1. yttrium oxyfluoride (YOF) (P2_1/c), F self-interstitial: r2SCAN with HSE06 band edges (remark: further charges may be stable) unpaired electrons (charge 0) 1, unpaired electrons (charge -1) 0.00